Task: estimate the DFT-HSE06 result for Fe3InSnPb (Amm2).
Answer: volume per atom 20 Å^3/atom

Q: What does DFT-HSE06 give for In3Al4P2As5 (Cm)?
A: The bulk elastic modulus is 71 GPa.

Task: estimate the DFT-r2SCAN result for the (010) surface of Cd2HgZn2S5 (Cm) (7.9 Å film).
Answer: CBM depth below vacuum 4.2 eV

Q: What does DFT-HSE06 give for a neutral vacant Te site (Va_Te) in Ba4BiTeO (Cmcm) (28-atom cell)?
A: The N(E) within ~0.4 eV of EF is 0.608 states/eV per atom.

Task: estimate the DFT-PBEsol result for GaBiV2O8 (P-1).
Answer: formation energy -2.1 eV per atom

Q: What does DFT-PBEsol give for N substituting for O (site 1 of 3) in SmMoO4Cl (C2/m) (12.5% N)?
A: The net spin magnetisation per cell is 9 μB and the maximum local spin moment is 4.880 μB.

Task: estimate the DFT-HSE06 result for the (100) surface of Rh3In (I4/mmm) (7.9 Å film).
Answer: N(E) within ~0.2 eV of EF 0.680 states/eV per atom

Task: estimate the DFT-HSE06 result for Na5AuCl4 (C2/m).
Answer: calculated Eg 3.2 eV

Task: estimate the r2SCAN+D3(BJ)-ATM result for Ge-site Au (Au_Ge) in Sr2GeO4 (strontium orthogermanate) (P21/c) (1 in 4).
Answer: net spin magnetisation per cell 1 μB and maximum local spin moment 0.318 μB

Task: estimate the DFT-r2SCAN result for In2GaAl2As5 (C2/m).
Answer: N(E) within ~0.4 eV of EF 0.426 states/eV per atom

Task: estimate the r2SCAN+SOC result for the (110) surface of LaYGa2 (P4/mmm) (5.1 Å film) (remark: doubtful: it includes the strain energy of another functional's geometry).
Answer: γ_surf 1.0 J/m2

Q: What does DFT-HSE06 give for a neutral Au antisite on the Sn site (Au_Sn) in Zr6AuSn2 (P31m) (27-atom cell, from the pure elements) (remark: doubtful: it includes the strain energy of another functional's geometry)?
A: The formation enthalpy is 1.3 eV.

Task: estimate the DFT-r2SCAN result for a (101)-oriented film of Hf3Si2 (about 8 Å thick, with Zr for the outermost Hf).
Answer: calculated Eg 0.0 eV

Task: estimate the DFT-PBEsol result for the NiCo2Se4 (0 1 0) surface (C2/m) (5.3 Å film).
Answer: magnetic moment per atom 0.1 μ_B/atom

Task: estimate the DFT-HSE06 result for a neutral W-on-Ru antisite in WRuCo2 (P4/mmm) (32-atom cell, from the pure elements) (remark: doubtful: it includes the strain energy of another functional's geometry).
Answer: formation enthalpy 1.0 eV

Task: estimate the r2SCAN+rVV10 result for the half-Heusler TiNiGe (1 1 0) surface (9.9 Å film).
Answer: ionisation energy 4.4 eV